Simulation summary

Crystal	Space group	Case	Theory	Result
Ge2As2Te5	P-3m1	-0.5% uniaxial strain along [11-20]	rev-vdW-DF2	strain energy E_s 0.168 meV/atom; tension-positive uniaxial stress -0.392 GPa
tetragonal O2 Si1	I4_1/amd	+4.5% biaxial strain in the (100) plane, other dimensions held	revPBE	strain energy E_s 51.38 meV/atom; average in-plane stress (tensile positive) 18.57 GPa
tetragonal Pb5 S1 Se1 Te3	I4mm	+1.6% uniaxial strain along [001], other dimensions held	PBE	strain energy E_s 1.135 meV/atom; tension-positive uniaxial stress 0.647 GPa
B1 N1	-	atomically thin sheet, +0.8% biaxial strain in its plane	GFN1-xTB (tight binding)	strain energy E_s 3.887 meV/atom; avg. in-plane σ_2D (tension > 0) 2.813 N/m
orthorhombic Co7 Fe3	Amm2	+2% biaxial strain in the (001) plane	SevenNet-0 (machine-learned potential)	strain energy E_s 5.046 meV/atom; average in-plane stress (tensile positive) 3.609 GPa
monoclinic ordered WSe1.75S0.25	Cm	+2.25% shear strain between [001] and [010]	PET-OMat-S+D3(BJ) (machine-learned potential)	strain energy E_s 2.356 meV/atom; σ_shear 1.711 GPa
cubic Ba2 O6 Sn1 Zr1	Fm-3m	-1% biaxial strain in the (001) plane	rigid-ion Morse (force field)	strain energy E_s 3.211 meV/atom; average in-plane stress (tensile positive) -3.657 GPa
tetragonal Al2 Mo5 Ru1	P-4m2	+1.6% biaxial strain in the (110) plane	PBEsol	strain energy E_s 9.667 meV/atom; average in-plane stress (tensile positive) 6.600 GPa
tetragonal Br1 Cl2 Cs1 Pb1	P4/mmm	+2.4% biaxial strain in the (100) plane	PBE	strain energy E_s 6.612 meV/atom; average in-plane stress (tensile positive) 1.057 GPa
rhombohedral Al6 Mo1 O12	R-3	+2.25% shear strain between [11-20] and [1-100]	PET-MAD-S 1.6 (machine-learned potential)	strain energy E_s 1.840 meV/atom; σ_shear 2.905 GPa
HfTi3O8	C2/m	-2% biaxial strain in the (100) plane	PBEsol	strain energy E_s 8.941 meV/atom; average in-plane stress (tensile positive) -6.390 GPa
orthorhombic Ag2 Cu7 Ni1 Pt2	Pmm2	+1% biaxial strain in the (001) plane	SevenNet-l3i5 (machine-learned potential)	strain energy E_s 1.168 meV/atom; average in-plane stress (tensile positive) 1.349 GPa